Computed values

amorphous SiO2 surface with an OH density of 4.1 nm⁻², etch step (*O)2SiF2 + HF(g) → (*O)SiF3 + *OH (HF breaking the Si-O back bond, with a neighbouring group of the surface as the proton's relay; once the site has reacted with 1 HF), at a site where one Si atom starts bonded to F at 1.57, F at 1.58, O at 1.59, O at 1.61 Å, 1.45 nm² cell by ωB97M-V//r²SCAN+rVV10 with a CCSD(T) cluster correction (remark: r2SCAN+rVV10 missed its lab check on barriers; a lower path may exist; one patch of a glass that a learned potential made; one site of one small amorphous model; the surface is metastable, as it has a lower form) => reaction barrier with respect to the adsorbed reactant 2.21 eV, transition-state energy relative to the separated reactants 1.63 eV, activation energy of the reverse reaction 2.00 eV